Computed values

- monoclinic P21/c HfO₂ doped with 12.5% Ce on the cation sites, clamped to the polar phase's (111) plane at 0% biaxial strain, in its own lowest orientation, one quasi-random Hf28Ce4O64 cell: r2SCAN (remark: not checked against measurements; the monoclinic phase is strongly distorted) average clamped static dielectric constant 33.4, out-of-plane static dielectric constant at constant strain, long axis about 55° and twofold axis about 55° off the film normal, the normal lying in its acute angle 26.6, mean optical dielectric constant 4.82, lowest eigenvalue of the clamped static dielectric tensor 18.3, middle principal static relative permittivity at fixed strain 26.2, largest principal static dielectric constant at fixed strain 55.5
- wurtzite Al₀.₇₅Sc₀.₂₅N doped with 8.33% Y on the cation sites, (0001) film at 0% biaxial strain, one quasi-random Al32Sc12Y4N48 cell: r2SCAN (remark: not checked against measurements) static k value perpendicular to the c-axis at fixed strain 9.75, low-frequency dielectric constant for E ∥ c, clamped cell 13.32
- gaseous Ru(CO)3(PH3)⁺, doublet, cation of: tricarbonyl(phosphine)ruthenium: ωB97X-D3(BJ) Hirshfeld charge on Ru 0.33 e, Hirshfeld charge on each CO ligand 0.10 e, phosphine ligand charge (Hirshfeld) 0.36 e, Hirshfeld ρ_s(Ru) 0.97, Hirshfeld spin population on each CO ligand 0.01, PH3 ligand spin population (Hirshfeld) 0.01
- asymmetric 22.6° grain boundary (13 -11 3)/(7 13 -9) (Σ13) in fcc Ir: RPBE (remark: not checked against measurements) specific grain boundary energy 1.48 J m⁻²